First-principles data

compound, system, method, remark, intensity-weighted ⟨ν̃_harm⟩ [cm^-1]
(101)-oriented alpha-cristobalite SiO2 with 4.9 Q3 Si-OH surface sites per nm², "band of the bend of OH bonded to Si (mixed with the Si-O stretch of OH bonded to Si; motion of the slab's own bonds; the lower in wavenumber of 2 such; 2 modes per cell) at the reacting site before the step O-HfCl3* + Me2NNH2 → O-HfCl2(NHNMe2)* + HCl (earlier: HfCl4 binds at O-H and loses Cl as HCl), lateral cell size 1.6 nm²", rev-vdW-DF2, "such values missed their lab check in r2SCAN+rVV10; less sure, as it couples to atoms that were held", 844